Simulation summary

Task: estimate the r2SCAN+rVV10 result for trigonal TlGaHfBr6 [P-31c, no. 163].
Answer: calculated least direct gap with spin-orbit coupling 2.61 eV

Task: estimate the r2SCAN+rVV10 result for triclinic C14H40N12O12Pt2 [P-1, no. 2].
Answer: calculated least direct gap with spin-orbit coupling 3.45 eV

Q: What does r2SCAN+rVV10 give for rhombohedral KRhTe2 [R-3m, no. 166]?
A: The calculated least direct gap with spin-orbit coupling is 0.83 eV.

Q: What does DFT (r2SCAN) give for trigonal LiIrTl2H6 [P-3m1, no. 164]?
A: The calculated least direct gap with spin-orbit coupling is 2.47 eV.

Task: estimate the DFT (r2SCAN) result for orthorhombic NaBiZn2F8 [Cmmm, no. 65].
Answer: calculated least direct gap with spin-orbit coupling 4.29 eV

Task: estimate the DFT (r2SCAN) result for Sr3Sn2 [P43212].
Answer: calculated least direct gap with spin-orbit coupling 0.72 eV

Task: estimate the r2SCAN+rVV10 result for monoclinic Rb2Tl2PbBr6 [C2/m, no. 12].
Answer: calculated least direct gap with spin-orbit coupling 2.78 eV

Task: estimate the r2SCAN+rVV10 result for trigonal RbKThBr6 [P-31c, no. 163].
Answer: calculated least direct gap with spin-orbit coupling 4.38 eV

Task: estimate the DFT (r2SCAN) result for orthorhombic RbTlSbF5 [Cmcm, no. 63].
Answer: calculated least direct gap with spin-orbit coupling 4.43 eV

Q: What does DFT (r2SCAN) give for monoclinic K2UO2F4 [C2/m, no. 12]?
A: The calculated least direct gap with spin-orbit coupling is 2.69 eV.

Q: What does r2SCAN+rVV10 give for rhombohedral Sr3CaI8 [R-3m, no. 166]?
A: The calculated least direct gap with spin-orbit coupling is 3.66 eV.

Task: estimate the r2SCAN+rVV10 result for monoclinic SnSiS3 [P21/c, no. 14].
Answer: calculated least direct gap with spin-orbit coupling 2.01 eV

Task: estimate the DFT (r2SCAN) result for rhombohedral Na2ThTeO6 [R-3, no. 148].
Answer: calculated least direct gap with spin-orbit coupling 4.36 eV

Task: estimate the DFT (r2SCAN) result for BaSrSn [Pnma].
Answer: calculated least direct gap with spin-orbit coupling 0.30 eV

Q: What does DFT (r2SCAN) give for Zr2TiPd4Sb4 [I-42m]?
A: The calculated least direct gap with spin-orbit coupling is 0.90 eV.

Task: estimate the r2SCAN+rVV10 result for monoclinic SbBO3 [P21/c, no. 14].
Answer: calculated least direct gap with spin-orbit coupling 3.54 eV

Task: estimate the r2SCAN+rVV10 result for rhombohedral NaGaSn2Br6 [R3, no. 146].
Answer: calculated least direct gap with spin-orbit coupling 2.44 eV

Q: What does r2SCAN+rVV10 give for MgSb4Se7 [C2/m]?
A: The calculated least direct gap with spin-orbit coupling is 0.41 eV.

Task: estimate the r2SCAN+rVV10 result for rhombohedral CaHgAl2Br8 [R-3, no. 148].
Answer: calculated least direct gap with spin-orbit coupling 3.39 eV

Q: What does DFT (r2SCAN) give for triclinic Bi6ScNb3O18 [P1, no. 1]?
A: The calculated least direct gap with spin-orbit coupling is 3.00 eV.

Task: estimate the DFT (r2SCAN) result for rhombohedral Cs2KNp3O12 [R-3m, no. 166].
Answer: calculated least direct gap with spin-orbit coupling 0.78 eV

Q: What does DFT (r2SCAN) give for cubic Tl2BaO4 [Fd-3m, no. 227]?
A: The calculated least direct gap with spin-orbit coupling is 1.17 eV.

Q: What does r2SCAN+rVV10 give for triclinic C15H13ClI2N2O3 [P-1, no. 2]?
A: The calculated least direct gap with spin-orbit coupling is 2.15 eV.

Q: What does r2SCAN+rVV10 give for K3La2AcSe6 [C2/m]?
A: The calculated least direct gap with spin-orbit coupling is 2.78 eV.